Computed values

compound; case; functional; remark; result
gaseous Ru(acac)2(CO)2; 10 Pa in 100 Pa of N2, acac: acetylacetonate; unimolecular rate theory on ωB97M(2)//PBE0-D3(BJ); the same calculation in ωB97M-V missed its lab check on main-group rates; "log10 of an upper bound on the total one-step unimolecular decomposition rate in s⁻¹ at 100 °C -6.2; log10 of an upper bound on the total one-step unimolecular decomposition rate in s⁻¹ at 200 °C -1.1; log10 of an upper bound on the total one-step unimolecular decomposition rate in s⁻¹ at 300 °C 2.2; log10 of an upper bound on the total one-step unimolecular decomposition rate in s⁻¹ at 400 °C 4.6; temperature for an upper-limit total one-step unimolecular decomposition rate of 0.01 s⁻¹ 180 °C"
aqueous cleavage of the Si-O bond of Si(OH)2-O in the ring Si(OH)2O(SiH2O)2 (a cluster model of strained SiO2) by acid hydrolysis with H3O⁺; 3 added explicit waters, c(etchant) = 1 mol/L, along the associative path; ωB97M-V/SMD//B3LYP-D4; "this method missed its lab check; in ωB97M-V/SMD it lies below a neighboring minimum, so is no barrier from that side; probably too high, as the hydronium must stay beside the bond"; "free energy of the Si–O bond-forming transition state TS1 relative to the isolated reactants at 25 °C 69.5 kJ mol⁻¹; free energy of the hydrogen-transfer transition state TS2 with respect to the isolated reactants at 25 °C 91.0 kJ mol⁻¹; Gibbs energy ΔG at 25 °C of transition state 3 (silicon–oxygen bond cleavage accompanied by hydrogen transfer) referenced to infinitely separated reactants 91.1 kJ mol⁻¹"
amorphous SiO2 surface with an OH density of 4.1 nm⁻²; "reaction [CH3O3S]* + Hf(NMe2)4 → NMe2* + [CH3O3S]Hf(NMe2)3 (Hf(NMe2)4 = tetrakis(dimethylamido)hafnium) at a full inhibitor layer of methanesulfonic acid (bound by MeSO3H + OH* → CH3SO3* + H2O; 3.4 per nm²), 1.45 nm² surface unit cell"; rev-vdW-DF2//r2SCAN+rVV10; "not checked against measurements; one patch of a glass that a learned potential made; the slab has a lower form"; adsorbed-product state energy with respect to the isolated reactants -1.33 eV
non-crystalline InGaZnO4; one H2 molecule; transition-state theory on PBE0-D3(BJ) on r2SCAN+rVV10 geometries; "not checked against measurements; a learned potential made the glass; for the intact gas, which may also react with the glass; uncertain by an order of magnitude or more; a real film may be far more permeable; in some cells a lower path may be missing, or the gas reacts beyond the saddle"; "log10 permeability in mol/(m s Pa) at 25 °C (dilute-gas limit, median of 5 cells) -44.9; log10 permeability in mol/(m s Pa) at 200 °C (dilute-gas limit, median of 5 cells) -33.4; log10 permeability in mol/(m s Pa) at 400 °C (dilute-gas limit, median of 5 cells) -27.6"